When trigonal intermetallic Pt₂Al₃ (P3̄m1) (-2% strain applied along the [112̄0] axis) is calculated with HSE12s, the N(E) within ~0.2 eV of EF is 0.150 states/eV per atom.